DFT results

O vacancy near where SiO₂ meets the (11̄00) face of 4H-SiC, 4.6 Å into the amorphous SiO2 from interface 2, at a site bonded to 2 Si; HSE06 (remark: one site in one model); M_tot (spin) for charge state -1: 1 μB; shortest Si–Si internuclear distance across the vacancy with defect charge q = -1: 3.70 Å; largest Hirshfeld atomic magnetic moment, on Si, in charge state -1: 0.40 μB
an O vacancy with added 2 H near the interface of amorphous SiO2 on amorphous InGaZnO4, 3.3 Å into the amorphous InGaZnO4 from interface 1; HSE06 (remark: one site in one model; the passivant doesn't stay bonded at the defect); M_tot (spin) for charge state +4: 0.00 μB
an O vacancy with added H near the interface of amorphous HfO2 on amorphous In2O3, 1.0 Å into the amorphous HfO2 from interface 1; HSE06 (remark: one site in one model; the passivant doesn't stay bonded at the defect; its depth differs with its charge); M_tot (spin) for charge state +3: 0.00 μB; minimum bond length at the H atom (H–O bond), charge state +3: 0.977 Å; IAO charge of the H atom, charge state +3: 0.37 e
an O vacancy with added H near the interface of amorphous HfO2 on amorphous In3GaZn2O8, 2.9 Å into the amorphous In3GaZn2O8 from interface 1; HSE06 (remark: one site in one model; the passivant doesn't stay bonded at the defect; its depth differs with its charge); M_tot (spin) for charge state +3: 0.00 μB; minimum bond length at the H atom (H–O bond), charge state +3: 0.998 Å; IAO charge of the H atom, charge state +3: 0.37 e
Pd on Te's site in free-standing monolayer 2H-MoTe2; HSE06 (remark: may be a broken-symmetry spin state; such sites, shapes and spins missed their lab check); spin magnetic moment per supercell, charge state -1: 1 μB; spin magnetic moment per supercell, charge state -2: 2 μB
oxygen vacancy with incorporated sulfur near the interface between amorphous Al₂O₃ and the amorphous InGaZnO₄ beneath it, 0.6 Å into the amorphous Al2O3 from interface 1; HSE06 (remark: one site in one model); M_tot (spin) for charge state 0: 0.00 μB; minimum bond length at the S atom (S–Al bond), charge state 0: 2.342 Å; IAO charge of the S atom, charge state 0: -0.43 e
F substituting for Se in free-standing monolayer 2H-WSe₂; HSE06 (remark: such sites, shapes and spins missed their lab check); spin magnetic moment per supercell, charge state -1: 0.0 μB; nearest-neighbour F–W distance in charge state -1: 2.20 Å; Bader charge of F for the defect in charge state -1: -0.77 e
an O dangling bond (backed by one Si) with added H near the interface of SiO2 on Si(001) (model 2), 3.8 Å into the amorphous SiO2 from interface 2; HSE06 (remark: one site in one model); M_tot (spin) for charge state 0: 0.00 μB